Computed values

Task: estimate the HSE06 result for Be2MgZnGe4N8 (Pm) (remark: doubtful: two programs disagree under PBEsol).
Answer: energy of formation -0.5 eV/atom

Q: What does MACE-MPA-0 (machine-learned potential) give for ordered KHfBr0.5Cl2.5 (Amm2)?
A: The energy of formation is -1.5 eV/atom.

Q: What does PET-OMat-S (machine-learned potential) give for In2Pd4Ca (I4/mcm)?
A: The energy of formation is -0.6 eV/atom.

Q: What does MACE-MPA-0 (machine-learned potential) give for ordered Cd0.6Zn0.4Se0.2Te0.4S0.4 (Pm)?
A: The energy of formation is -0.6 eV/atom.

Task: estimate the r2SCAN+rVV10 result for TlHgCsCl6 (P312) (remark: doubtful: it includes the strain energy of another functional's geometry).
Answer: energy of formation -1.2 eV/atom

Task: estimate the MS1 result for VWO4 (Pbcn) (remark: not the ground state; doubtful: it includes the strain energy of another functional's geometry).
Answer: energy of formation -2.2 eV/atom

Task: estimate the RPA@r2SCAN result for Ga2Si2O7 (C2/m).
Answer: energy of formation -2.6 eV/atom

Task: estimate the r2SCAN-L result for ZnPtCu3 (C2/c) (remark: doubtful: it includes the strain energy of another functional's geometry).
Answer: energy of formation -0.2 eV/atom

Q: What does WC give for ordered CoAl0.75Ga1.25 (P-43m) (remark: doubtful: it includes the strain energy of another functional's geometry)?
A: The energy of formation is -0.2 eV/atom.

Q: What does LDA give for InAu2SbBi2 (R3m) (remark: doubtful: it includes the strain energy of another functional's geometry)?
A: The energy of formation is -0.1 eV/atom.

Task: estimate the r2SCAN result for CoLiRb2Cl6 (P-3m1).
Answer: energy of formation -1.7 eV/atom

Task: estimate the r2SCAN result for Pd3Se2 (R32) (remark: doubtful: it includes the strain energy of another functional's geometry).
Answer: energy of formation -0.3 eV/atom